Calculated properties

r2SCAN predicts that cubic ClCsO4 (+1% uniaxial strain along [110]) has a strain energy of -0.025 meV atom⁻¹ and an axial stress under uniaxial loading (tensile positive) of 0.151 GPa.
LDA predicts that Sn2PI (space group Pmc21) (-2.25% biaxial strain in the (100) plane, other dimensions held) (remark: doubtful: it includes the strain energy of another functional's geometry) has a strain energy of -7.870 meV atom⁻¹.
MACE-MPA-0 (machine-learned potential) predicts that Ge3Sn (space group R3m) (-1% uniaxial strain along [11-20]) has a strain energy of 0.602 meV atom⁻¹ and an axial stress under uniaxial loading (tensile positive) of -0.738 GPa.
GFN1-xTB (tight binding) gives rutile O2Ti (space group P42/mnm) (-1% uniaxial strain along [100]) a strain energy of 0.400 meV atom⁻¹ and an axial stress under uniaxial loading (tensile positive) of -1.347 GPa.
PBEsol gives HfO8Zr3 (space group I-42m) (+1.5% uniaxial strain along [110], other dimensions held) a strain energy of 2.605 meV atom⁻¹ and an axial stress under uniaxial loading (tensile positive) of 5.447 GPa.
MACE-MPA-0 (machine-learned potential) predicts that CdHg2Se4Sn (space group Pmmm) (-3% biaxial strain in the (001) plane) has a strain energy of 10.80 meV atom⁻¹ and a mean in-plane stress (negative in compression) of -2.346 GPa.
PET-MAD-S 1.6 (machine-learned potential) gives GeMoSi3Ti3 (space group Pm) (+2% biaxial strain in the (001) plane, other dimensions held) a strain energy of 10.36 meV atom⁻¹ and a mean in-plane stress (negative in compression) of 5.236 GPa.
r2SCAN gives rock-salt PbTe (+2.4% uniaxial strain along [001]) a strain energy of 6.438 meV atom⁻¹ and an axial stress under uniaxial loading (tensile positive) of 2.382 GPa.
Stillinger-Weber (force field) gives wurtzite CdS (+1.6% biaxial strain in the (0001) plane, other dimensions held) a strain energy of 5.923 meV atom⁻¹ and a mean in-plane stress (negative in compression) of 2.320 GPa.
rigid-ion Morse (force field) predicts that BaSrTi2O6 (space group P4mm) (+1.2% uniaxial strain along [100]) (remark: doubtful) has a strain energy of 0.784 meV atom⁻¹ and an axial stress under uniaxial loading (tensile positive) of 1.655 GPa.
PBE predicts that hexagonal delafossite CuO2Sc (+2.4% biaxial strain in the (10-10) plane) has a strain energy of 14.03 meV atom⁻¹ and a mean in-plane stress (negative in compression) of 6.927 GPa.
GFN1-xTB (tight binding) predicts that wurtzite GaP (space group P63mc) (+5.4% shear strain between [0001] and [11-20]) has a strain energy of 6.594 meV atom⁻¹ and a τ_shear of 1.739 GPa.
PET-MAD-S 1.6 (machine-learned potential) gives Ge2NiPd (space group Pmc21) (-4.5% biaxial strain in the (001) plane) a strain energy of 28.98 meV atom⁻¹ and a mean in-plane stress (negative in compression) of -7.302 GPa.
PET-OMat-S (machine-learned potential) gives As3GaIn3Sb (space group Pm) (-0.75% biaxial strain in the (001) plane) a strain energy of 0.971 meV atom⁻¹ and a mean in-plane stress (negative in compression) of -0.699 GPa.
PBE+D3(BJ) gives HfSnCl8 (space group P2) (-4.5% uniaxial strain along [100]) a strain energy of 6.267 meV atom⁻¹ and an axial stress under uniaxial loading (tensile positive) of -1.476 GPa.
CHGNet 0.3.0+D3(BJ) (machine-learned potential) gives S2W (space group P63/mmc) (+1% biaxial strain in the (0001) plane) a strain energy of 2.442 meV atom⁻¹ and a mean in-plane stress (negative in compression) of 2.306 GPa.
MACE-MPA-0 (machine-learned potential) gives Co5Pd (space group P-3m1) (-0.8% uniaxial strain along [1-100]) a strain energy of 0.549 meV atom⁻¹ and an axial stress under uniaxial loading (tensile positive) of -1.849 GPa.
PBE+D3(BJ) gives HfS3Se7Ti4 (space group P3m1) (+1.2% biaxial strain in the (0001) plane) a strain energy of 2.046 meV atom⁻¹ and a mean in-plane stress (negative in compression) of 1.631 GPa.
PET-MAD-S 1.6+D3(BJ) (machine-learned potential) gives AsIn2P (space group P-4m2) (-1.2% biaxial strain in the (001) plane) a strain energy of 1.772 meV atom⁻¹ and a mean in-plane stress (negative in compression) of -0.900 GPa.
PET-OMat-S (machine-learned potential) predicts that MnFeCo3Ni3 (space group P-4m2) (+3.6% biaxial strain in the (001) plane, other dimensions held) has a strain energy of 29.66 meV atom⁻¹ and a mean in-plane stress (negative in compression) of 11.14 GPa.
PBEsol+D3(BJ) predicts that a sheet of GeS (+1% biaxial strain in its plane) (remark: doubtful: it relaxed to a cell whose proportions differ from the given one's by over 8%) has a strain energy of 1.954 meV atom⁻¹ and an average in-plane stress (tensile positive) of 0.855 N/m.
PBEsol predicts that NaInO2 (space group R-3m) (+1% uniaxial strain along [11-20]) has a strain energy of 0.651 meV atom⁻¹ and an axial stress under uniaxial loading (tensile positive) of 1.839 GPa.
PBE+D3(BJ) gives BiS3Sb (space group R3m) (-3% uniaxial strain along [1-100]) a strain energy of 5.289 meV atom⁻¹ and an axial stress under uniaxial loading (tensile positive) of -2.196 GPa.
SevenNet-l3i5 (machine-learned potential) predicts that a sheet of S2Se2SnTi (+1.5% biaxial strain in its plane) has a strain energy of 3.714 meV atom⁻¹ and an average in-plane stress (tensile positive) of 0.984 N/m.
rigid-ion Morse (force field) predicts that MgO2Zn (space group P3m1) (+1.6% biaxial strain in the (0001) plane, other dimensions held) has a strain energy of 5.751 meV atom⁻¹ and a mean in-plane stress (negative in compression) of 4.674 GPa.
PET-OMat-S (machine-learned potential) predicts that Ru3Ta (space group Pm-3m) (+1% uniaxial strain along [110]) has a strain energy of 1.359 meV atom⁻¹ and an axial stress under uniaxial loading (tensile positive) of 2.896 GPa.
Tersoff (force field) predicts that GeSi3 (space group P3m1) (-2% biaxial strain in the (10-10) plane) has a strain energy of 9.987 meV atom⁻¹ and a mean in-plane stress (negative in compression) of -3.963 GPa.
PBE+rVV10L predicts that Te-I (+1.5% uniaxial strain along [11-20], other dimensions held) has a strain energy of 0.907 meV atom⁻¹ and an axial stress under uniaxial loading (tensile positive) of 0.598 GPa.
PBEsol gives Al4As3P (space group Pmm2) (+3% biaxial strain in the (001) plane) a strain energy of 12.96 meV atom⁻¹ and a mean in-plane stress (negative in compression) of 3.039 GPa.
r2SCAN gives Ge2SnTe3 (space group P-3m1) (+2% biaxial strain in the (0001) plane) a strain energy of 6.122 meV atom⁻¹ and a mean in-plane stress (negative in compression) of 1.698 GPa.
PET-OMat-S (machine-learned potential) gives cubic BP (+0.75% biaxial strain in the (001) plane) a strain energy of 1.358 meV atom⁻¹ and a mean in-plane stress (negative in compression) of 2.517 GPa.
MACE-MPA-0 (machine-learned potential) gives Cd4ZnTe5 (space group Cm) (-1.5% biaxial strain in the (001) plane) a strain energy of 2.308 meV atom⁻¹ and a mean in-plane stress (negative in compression) of -0.706 GPa.